When the Ga4AlAs5 (11-20) surface (Cm) (6.0 Å thin film) is calculated with PBEsol, the EA is 4.9 eV.